First-principles data

With DFT-r2SCAN, we obtain for Mo diffusion along the Σ5 (001) twist GB in fcc Rh (remark: this method missed its lab check) an E$_{seg}$ relative to the most stable bulk Rh site (negative = bound) of -0.16 eV.
With rev-vdW-DF2//r²SCAN+rVV10, we obtain for the etch reaction CdF2(s) + H(Me2amd)(g) → CdF(Me2amd)(g) + HF(g) (Me2amd = N,N'-dimethylacetamidinate) of CdF$_2$ (bulk) (Fm-3m) (remark: only r2SCAN+rVV10 has a lab check's verdict) an overall reaction energy, normalized per atom removed of 2.43 eV.
With DFT-r2SCAN, we obtain for the complex formed by a substitutional N dopant and a substitutional Ge dopant in diamond cubic silicon (net spin moment: 1 μB for charge 0, 0 μB for charge -1) (remark: from an extrapolated curve; such barriers missed their lab check, and real ones can be far lower) a classical hole capture barrier at charge -1 from the configuration coordinate diagram of 0.12 eV.
Calculations on the complex formed by an Al vacancy and a N interstitial in AuAl (P2$_1$/m, #11) (2e-site Al vacancy, first neighbor Au at 2.61 Å, β of 92°) with r²SCAN + defect scattering theory (remark: not checked against measurements; a host atom left its site as it relaxed; may depend on the cell's size; only metastable, as the same atoms are lower as a pair) yield a direction-averaged residual resistivity per atomic percent in the dilute limit of 33.4 μΩ cm per at.%, a Δρ$_0$,a/c in the dilute limit of 50.4 μΩ cm per at.%, a residual resistivity increase per at.% of defects along [010], dilute limit of 31.8 μΩ cm per at.% and a specific residual resistivity along the c axis (dilute limit) of 18.1 μΩ cm per at.%.
With optB88-vdW//rev-vdW-DF2, we obtain for the elementary step CH$_3$CH$_2$I(ad) → C$_2$H$_5$(ad) + I(ad) on acac-modified Ru(0001) (ligand density 2.5 nm⁻²) (1.59 nm² cell, acac: acetylacetonate) (remark: the same calculation in rev-vdW-DF2 missed its lab check on clean surfaces' barriers; the clean surface's cell may differ in width) a transition-state energy relative to that on the clean surface, both referenced to the gas phase of 0.18 eV.
With rev-vdW-DF2//r²SCAN+rVV10, we obtain for the reaction Zr* + 4 F* + 2 PEt3(g) → ZrF4(PEt3)2(g) at the added Zr atom (originally bonded to 6 F) on β-ZrF$_4$(100) plus one ZrF$_4$ formula unit (1.54 nm² supercell) (remark: not checked against measurements) an overall reaction energy, normalized per atom removed of -0.25 eV.
With DFT-r2SCAN, we obtain for the complex formed by an O vacancy and N substituting for O in cubic indium(III) oxide (μ$_{tot}$(q = +2) = 1 μB, μ$_{tot}$(q = +1) = 0 μB, q = +2 in a metastable atomic configuration) (remark: one charge is never the lowest (negative U); the host also self-traps holes; such energies were too low in their lab check) a vertical photoionisation energy for hole release from charge state +2 of 1.03 eV.
With rev-vdW-DF2, we obtain for Pt in place of one Mo atom 4.6 Å below the Si-terminated hexagonal MoSi2(10-11) surface (remark: this method missed its lab check on pure metals) a formation energy of substitutional Pt on the Mo site (referenced to the elemental solids) of 1.21 eV.
With r²SCAN-D4//ωB97X-D3(BJ), we obtain for the gas-phase dissociative ionization e⁻ + NbF5(SMe2) → NbF5 + Me2S⁺ + 2 e⁻ (remark: not checked against measurements) a thermochemical threshold at 0 K of 9.28 eV.
Calculations on the surface reaction CH$_3$NH* → CH$_2$NH* + H* over η2-CuAl(001) (Al/Cu termination, b < c < a setting) with RPBE//rev-vdW-DF2 (remark: the saddle is mainly another motion than the bond's breaking) yield a barrier height from the adsorbed reactant to the transition state of 1.28 eV.
Calculations on a Ga atom (bonded to 4 O; 3.01 Å from the defect) at an O vacancy holding two H (charge +2; as one H on metal and a hydroxyl; the missing O was bonded to 3 Ga; nearest metals Ga at 1.8 Å, Ga at 1.9 Å, Ga at 2.3 Å, Ga at 3.0 Å and Ga at 3.7 Å) in amorphous Ga2O3 with LAK on r²SCAN geometries (remark: such values missed their lab check; a learned potential made the glass) yield a ⁷¹Ga quadrupolar coupling constant C_Q of 14.8 MHz.
Calculations on the reaction of adsorbed HCOOH with adsorbed F to give adsorbed HCOO and adsorbed HF on Ir(211) pre-covered with 12.8 F atoms per nm² (supercell area of 1.09 nm²) with optB88-vdW//rev-vdW-DF2 (remark: not checked against measurements; the layer rearranges into a higher form than its reference, and a lower one may exist; an adsorbed state may be short-lived) yield an energy change of the surface reaction, each species adsorbed on its own of 0.27 eV.